According to rev-vdW-DF2, *CH₂NH₂ → *CHNH₂ + *H on the Co/Si-terminated CoSi₂(110) facet (remark: not checked against measurements) has a ΔE_rxn (species adsorbed separately) of 0.34 eV.

According to rev-vdW-DF2//r2SCAN+rVV10, pyridine adsorbed on (0001) surface of β-Si₃N₄ with 6.0 OH and 6.0 NH groups per square nanometre (simulation cell cross-section 1.50 nm²) (remark: not checked against measurements; the slab has a lower form) has a molecular ΔE_ads (negative for binding) of -0.77 eV.

At the ωB97M-V//ωB97X-D3(BJ) level, the gas-phase dissociation Co(O)H⁻ → CoH + O⁻ (remark: not checked against measurements; unsure, as CCSD(T) disagrees) shows an energy change on dissociation at 0 K of 4.59 eV.

At the r²SCAN level, an O atom (bonded to 1 In and 2 Ga at 1.86 to 2.14 Å) in In-Ga-O in the amorphous phase (In:Ga at. ratio 1:5) (quenched structure 2, no defects) (remark: such values missed their lab check; a learned potential made the glass; the sign means little, as η is near 1) shows a ¹⁷O quadrupolar coupling constant C_Q of 5.56 MHz and a ηQ of 0.91.

At the binary-encounter-Bethe (BEB) theory on Hartree-Fock orbitals with an ωB97M-V threshold level, gaseous PbS (name: lead monosulfide) (remark: not checked against measurements; too low, as an outer core shell is left out) shows a ⟨σ_ion v⟩ for Maxwellian electrons at kT_e = 2 eV of 9.2e-16 m³/s, a ⟨σ_ion v⟩ for Maxwellian electrons at kT_e = 3 eV of 5.5e-15 m³/s, a ⟨σ_ion v⟩ for Maxwellian electrons at kT_e = 5 eV of 2.6e-14 m³/s and a ⟨σ_ion v⟩ for Maxwellian electrons at kT_e = 10 eV of 9.6e-14 m³/s.

According to ωB97M-V without VV10//ωB97X-D3(BJ), gaseous SnH3(NH2) (name: amidotrihydridotin) (remark: not checked against measurements) has a static electronic polarizability (αxx + αyy + αzz)/3 of 7.62 Å^3.

At the RPBE//r2SCAN+rVV10 level, the reaction O-Zr(C5H5)(NMe2)2* + H2O + H2O → O-Zr(C5H5)(NMe2)(OH)* + HNMe2 + H2O (co-reactant's ligand exchange; following O-H* + ZrCp(NMe2)3 → O-Zr(C5H5)(NMe2)2* + HNMe2; the grafted Zr is bonded to one O of the surface) on α-cristobalite SiO2(101) with 4.9 single silanols per nm² (1.63 nm² cell) (remark: not checked against measurements) shows a co-adsorption energy of both molecules before reaction, negative if bound of -0.48 eV, a reaction energy ΔE, separated reactants → separated products of -0.95 eV, a best-site reaction energy including product desorption, from separated reactants to separated products (best of the sites found) of -0.90 eV, a product-complex energy relative to the separated reactants (products adsorbed, not yet desorbed) of -0.34 eV and a combined desorption energy of both gas-phase products of -0.61 eV.

According to HSE06, an unsaturated Ge bond with Ge_2Si back-bonds near the SiO₂/Si₀.₂₅Ge₀.₇₅(001) interface, Si₀.₂₅Ge₀.₇₅ being strain-free (within Si₀.₂₅Ge₀.₇₅, 0.5 Å from interface no. 2) (remark: one site in one model; one charge is only metastable; this method failed its lab check on Si and SiC) has a defect transition level (+1/0) above EV of Si₀.₂₅Ge₀.₇₅ of -0.54 eV.